At the DFT-r2SCAN level, hexagonal PdK₆Te₂ [P6̄2m] shows a clamped-ion dielectric permittivity ε(∞) of 4.60.

According to DFT-r2SCAN, tetragonal CsRb₂TaO₈ [I4̄2m] has a clamped-ion dielectric permittivity ε(∞) of 2.67, a lowest optical phonon frequency at Γ of 33 cm-1 and a max. Gamma-point phonon frequency (incl. LO/TO splitting) of 898 cm-1.

At the DFT-r2SCAN level, Ca4MgSi2N6 [Fddd] shows a clamped-ion dielectric permittivity ε(∞) of 4.70, a lowest optical phonon frequency at Γ of 61 cm-1, a max. Gamma-point phonon frequency (incl. LO/TO splitting) of 960 cm-1 and an average frequency ω_avg of the polar lattice vibrations of 90 cm-1.

At the DFT-r2SCAN level, orthorhombic Ti₃ThNa₂O₉ [Pnma] shows a clamped-ion dielectric permittivity ε(∞) of 5.22, a minimum optical vibrational frequency of -154 cm-1, a max. Gamma-point phonon frequency (incl. LO/TO splitting) of 936 cm-1, a max. principal BEC of Ti of 8.18 e and a greatest of the three principal refractive indices of 2.32.

According to DFT-r2SCAN, monoclinic PaPS [P2₁/c] has a clamped-ion dielectric permittivity ε(∞) of 17.06.

According to DFT-r2SCAN, orthorhombic CaNH [Pnma] has a clamped-ion dielectric permittivity ε(∞) of 4.41, a lowest optical phonon frequency at Γ of -51 cm-1 and a max. Gamma-point phonon frequency (incl. LO/TO splitting) of 3379 cm-1.

According to DFT-r2SCAN, cubic InPdTiLi [F4̄3m] has a clamped-ion dielectric permittivity ε(∞) of 23.75, a lowest optical phonon frequency at Γ of 168 cm-1 and a max. Gamma-point phonon frequency (incl. LO/TO splitting) of 399 cm-1.

At the DFT-r2SCAN level, RbLiBr2 [Cmc21] shows a clamped-ion dielectric permittivity ε(∞) of 2.59, a lowest optical phonon frequency at Γ of 21 cm-1, a max. Gamma-point phonon frequency (incl. LO/TO splitting) of 358 cm-1 and an average frequency ω_avg of the polar lattice vibrations of 27 cm-1.